Mo self-diffusion along the Σ17 (530)[001] symmetric tilt grain boundary in bcc Mo / DFT-PBEsol (remark: the same calculation in r2SCAN missed its lab check) / Mo monovacancy formation energy: 1.44 eV / Mo self-interstitial atom formation energy: 1.55 eV